Calculated properties

| formula | space group | case | functional | remark | result |
|---|---|---|---|---|---|
| ordered ScSb0.75As0.25 | Pm-3m, #221 | - | PBEsol | - | v_t (polycrystal) 2.704 km/s; Debye temperature Θ_D from the average sound velocity 313.4 K |
| IrB | P4/nmm | - | LDA | - | volume per atom 10.4 Å³ per atom |
| Cd2Y | Fd-3m | on the lattice of Mg2Y | PBEsol | - | λ_e-ph 0.731; electron MFP at 300 K 2.318 nm |
| TaGaAs | P4/nmm | - | r2SCAN | - | formation enthalpy -0.39 eV per atom |
| PtSrSO6 | P312, #149 | - | r2SCAN | without LO-TO splitting | highest-frequency Γ mode without LO–TO splitting 751 cm^-1 |
| Ir3CoSb4TeSe3 | R3, #146 | - | PET-OMat-S (machine-learned potential) | - | Hill-averaged shear modulus G_H 66.38 GPa; Young's modulus (Voigt–Reuss–Hill average) 167.5 GPa; elastic constant C11 209.2 GPa; elastic constant C12 80.10 GPa; elastic constant C13 72.86 GPa; elastic constant C33 186.3 GPa |
| AlCa4As | P4/mmm, #123 | - | r²SCAN+D3(BJ) | - | volume per atom 31.5 Å³ per atom |
| vanadium dichloride | C2/m, #12 | - | rVV10 | - | volume per atom 21.1 Å³ per atom |
| Sn2Al3PtY3 | P-62m, #189 | - | optB88-vdW | - | N(E) within ~0.2 eV of E_F 0.537 states/eV per atom |
| AcKTe2 | R-3m, #166 | - | PET-MAD-S 1.6 (machine-learned potential) | - | volume per atom 40.8 Å³ per atom |
| ordered ScTe0.5S0.5 | R3m, #160 | +2% biaxial strain in the (11-20) plane | LDA | - | volume per atom 20.1 Å³ per atom |
| Pt3Ir | Pm-3m, #221 | - | r²SCAN+rVV10 | - | formation enthalpy 0.09 eV per atom |
| ordered Ge0.5Sn0.5S0.75Se0.25 | R3m, #160 | - | MS-PBEl | - | average electron effective mass 0.18 m₀ |
| LaPt2Zn3 | P6/mmm | on the lattice of SrPt2Zn3 | LDA | - | N(E) within ~0.2 eV of E_F 0.497 states/eV per atom |
| Mo3S3Se2Te | Cm, #8 | +1.5% biaxial strain in the (001) plane, other dimensions held | rVV10 | - | strain energy E_s 6.028 meV/atom; direction-averaged in-plane stress σ_ip (positive for tension) 2.998 GPa |
| Rh3CoAs4 | Pm, #6 | - | r2SCAN | - | density 9.224 g/cm3; ⟨d_NN⟩ 2.392 Å; cell length a 5.586 Å; cell parameter along the b axis 3.569 Å; unit-cell edge length c 6.027 Å; cell angle beta (conventional cell) 90.05 degrees |
| Cu3Au-type CdPt3 | - | -1.6% biaxial strain in the (001) plane | HSE06 | - | lowest optical phonon frequency at Γ (imaginary shown as negative) 112.6 cm^-1 |
| A15 triniobium tin | - | -2% uniaxial strain along [111] | PBEsol | - | N(E) within ~0.2 eV of E_F 1.349 states/eV per atom; uniaxial stress (tension positive) -1.245 GPa |
| ordered Y2In0.5Ga1.5Se | Pm, #6 | - | PET-OMAD-S (machine-learned potential) | - | v_t (polycrystal) 2.749 km/s; Debye temperature Θ_D from the average sound velocity 322.3 K |
| Rb2Cu2SSe | Amm2 | - | HISS | - | computed smallest direct gap 3.075 eV |
| ordered In0.75Al0.25P0.75As0.25 | Amm2, #38 | +1.2% biaxial strain in the (010) plane | PBEsol | without LO-TO splitting | highest-frequency Γ mode without LO–TO splitting 392 cm^-1 |
| InLaZn2Si | I4mm, #107 | - | r2SCAN | - | density 6.589 g/cm3; ⟨d_NN⟩ 2.712 Å; cell length a 4.388 Å; unit-cell edge length c 10.80 Å; ⟨d⟩ from the Zn site to its 8 NNs 2.853 Å |
| Cu2PbSrO2S2 | P3m1, #156 | - | optPBE-vdW | - | N(E) within ~0.2 eV of E_F 0.851 states/eV per atom |
| 1T-chromium ditelluride | P-3m1, #164 | - | r²SCAN+rVV10 | without LO-TO splitting | highest-frequency Γ mode without LO–TO splitting 230 cm^-1 |
| Au2HgSnS3Te | Cm | - | HSE06 | doubtful | computed smallest direct gap 0.750 eV |
| ordered CrS1.5Se0.5 | P3m1, #156 | at 6 GPa | r²SCANh | - | computed smallest direct gap 1.087 eV |
| HfSc2MgO6 | R-3, #148 | - | r2SCAN | - | bulk modulus K 130 GPa |
| GaCd | P-6m2, #187 | - | HSE06 | - | computed band-gap energy 0.00 eV |
| Sc2La4O9 | Cm, #8 | - | HSE12s | - | computed band-gap energy 4.84 eV |
| YLi3As2 | P-3m1, #164 | - | HSE06 | - | Debye temperature Θ_D from the average sound velocity 438.1 K |
| SrZn2Bi2 | P-3m1 | - | LDA | - | N(E) within ~0.2 eV of E_F 0.075 states/eV per atom |
| Ta4Nb2C3 | P31m | - | r²SCAN+SOC | - | volume per atom 13.9 Å³ per atom |